RPBE run on NiAl (Pm-3m), in shear on (110) along [001], other stresses relaxed (remark: past the first instability in r2SCAN) finished: Cauchy shear stress τ under 21% shear deformation = 14.6 GPa, Cauchy shear stress τ under 24.5% shear deformation = 14.7 GPa, Cauchy shear stress τ under 28% shear deformation = 14.3 GPa
GGA-PBEsol run on Si (Fd-3m), ordered alloy with Se on 1 of 16 Si sites, electrically neutral F-43m cell of Si₁₅Se, shear loading along [11-2] on (111), fully relaxed apart from the imposed shear finished: Cauchy shear stress τ under 21% shear deformation = 4.02 GPa, Cauchy shear stress τ under 24.5% shear deformation = 4.49 GPa, Cauchy shear stress τ under 28% shear deformation = 4.92 GPa, Cauchy shear stress τ under 31.5% shear deformation = 5.06 GPa, Cauchy shear stress τ under 35% shear deformation = 5.00 GPa, Cauchy shear stress τ under 38.5% shear deformation = 4.72 GPa
r²SCAN run on AlN (P63mc), ordered alloy with Fe on 1 of 8 Al sites, wurtzite structure, neutral Al7FeN8 cell of symmetry P3m1, in shear on (10-10) along [-12-10], other stresses relaxed finished: Cauchy shear stress τ under 21% shear deformation = 18.1 GPa, Cauchy shear stress τ under 22.9% shear deformation = 18.3 GPa, Cauchy shear stress τ under 24.5% shear deformation = 18.2 GPa, Cauchy shear stress τ under 26.2% shear deformation = 17.6 GPa, Cauchy shear stress τ under 28% shear deformation = 16.2 GPa